First-principles data

Nb₃Ti₂N₅(0 0 1) surface (space group C2/m), d_slab = 19.4 Å by CHGNet 0.3.0 (machine-learned potential) -> surface formation energy 0.77 J m⁻²
Al₃CoTa₂(10-10) surface (space group P6₃/mmc), d_slab = 4.4 Å by EAM (force field) -> surface formation energy 1.34 J m⁻²
GaZn₂Ag(11-20) surface (space group R3m), d_slab = 4.4 Å by DFT-PBEsol -> surface formation energy 0.92 J m⁻²
ZnMg₅(10-10) surface (space group R32), d_slab = 7.7 Å by DFT-HSE06 (remark: doubtful: it includes the strain energy of another functional's geometry) -> surface formation energy 0.73 J m⁻²
GaLa₅Se₄(1 0 0) surface (space group I4/m), d_slab = 4.8 Å by DFT-r2SCAN -> surface formation energy 0.90 J m⁻²
ordered CdSe₀.₅Te₀.₅(1 1 0) surface (space group I-42d), d_slab = 4.4 Å by PET-MAD-S 1.6 (machine-learned potential) -> surface formation energy 0.27 J m⁻²
NbBa₂Li₃N₄(0 0 1) surface (space group C2/c), d_slab = 19.1 Å by optB88-vdW (remark: doubtful: it includes the strain energy of another functional's geometry) -> surface formation energy 1.09 J m⁻²
PtCaP(1 1 0) surface (space group Pmc2₁), d_slab = 7.7 Å by DFT-PBEsol -> surface formation energy 1.36 J m⁻²
ordered K₂.₅Li₀.₅Sb(11-20) surface (space group R-3m), d_slab = 11.9 Å by DFT-r2SCAN -> surface formation energy 0.29 J m⁻²
KRhF6 (space group R-3), (11-20) surface, 11.2 Å film by DFT-PBEsol -> surface formation energy 0.07 J m⁻²
La₂STe₂(1 1 0) surface (space group Cmc2₁), d_slab = 8.7 Å by DFT-r2SCAN -> surface formation energy 0.67 J m⁻²
RhNb(1 0 1) surface (space group P4/mmm), d_slab = 9.1 Å by PET-OMAD-S (machine-learned potential) -> surface formation energy 2.19 J m⁻²
InAuTi₄C₂(11-20) surface (space group P-6m2), d_slab = 7.7 Å by DFT-PBEsol -> surface formation energy 2.30 J m⁻²
InZr₂(0 0 1) surface (space group C2/m), d_slab = 13.8 Å by DFT-HSE06 (remark: doubtful: it includes the strain energy of another functional's geometry) -> surface formation energy 1.56 J m⁻²
AlNiRh₂(1 1 0) surface (space group Fm-3m), d_slab = 8.3 Å by HISS (remark: doubtful: it includes the strain energy of another functional's geometry) -> surface formation energy 1.66 J m⁻²
Rh5Ni (space group P4/mmm), (110) surface, 7.5 Å film by BEEF-vdW (remark: doubtful: it includes the strain energy of another functional's geometry) -> surface formation energy 2.35 J m⁻²
KSmPdO3 (space group C2/m), (100) surface, 6.3 Å film by DFT-r2SCAN (remark: doubtful: it includes the strain energy of another functional's geometry) -> surface formation energy 0.64 J m⁻²
Fe₂Si (diiron silicide) (space group P-62m), (10-10) slab, d_slab = 16.7 Å by DFT-r2SCAN -> surface formation energy 2.26 J m⁻²
Al₂BaTe₄(1 0 0) surface (space group P4/nbm), d_slab = 16.9 Å by DFT-HSE06 -> surface formation energy 0.17 J m⁻²
V₅TaC₄(1 0 0) surface (space group C2/m), d_slab = 6.1 Å by DFT-PBEsol -> surface formation energy 2.59 J m⁻²
TaNa₂CsS₄(1 0 0) surface (space group I-42m), d_slab = 14.4 Å by DFT-HSE06 -> surface formation energy 0.20 J m⁻²
CdK₂GeSe₄(1 0 0) surface (space group I-42m), d_slab = 11.9 Å by WC (remark: doubtful: it includes the strain energy of another functional's geometry) -> surface formation energy 0.24 J m⁻²
LaAuZnAs2 (space group P3m1), (11-20) surface, 8.6 Å film by DFT-PBEsol -> surface formation energy 0.73 J m⁻²
Cu₂LaF₆(0 1 0) surface (space group C2/m), d_slab = 8.1 Å by DFT-HSE06 (remark: doubtful: it includes the strain energy of another functional's geometry) -> surface formation energy 0.23 J m⁻²
Zn₂Au₂YMg(11-20) surface (space group P-3m1), d_slab = 6.7 Å by PET-MAD-S 1.6 (machine-learned potential) -> surface formation energy 1.29 J m⁻²
La3Cu2Zn (space group P4/mmm), (110) surface, 7.7 Å film by DFT-HSE06 (remark: doubtful: it includes the strain energy of another functional's geometry) -> surface formation energy 0.83 J m⁻²
Mn₆V₅Ge(0 1 0) surface (space group Cmmm), d_slab = 18.1 Å by DFT-PBEsol (remark: doubtful) -> surface formation energy 3.56 J m⁻²
Ag3Zn3Al (space group P63/m), (0001) surface, 11.1 Å film by DFT-r2SCAN -> surface formation energy 0.90 J m⁻²
Al₂In₂AsSb₃(11-20) surface (space group P3m1), d_slab = 11.0 Å by DFT-PBEsol -> surface formation energy 0.47 J m⁻²
ZrNbN (space group P4/nmm), (110) surface, 9.3 Å film by DFT-r2SCAN -> surface formation energy 1.86 J m⁻²
Al₂MoTi₃(10-10) surface (space group P-3m1), d_slab = 7.7 Å by r2SCAN+rVV10+SOC (remark: doubtful: it includes the strain energy of another functional's geometry) -> surface formation energy 2.62 J m⁻²
Ni3Cu4 (space group C2/m), (001) surface, 5.2 Å film by DFT-r2SCAN -> surface formation energy 2.10 J m⁻²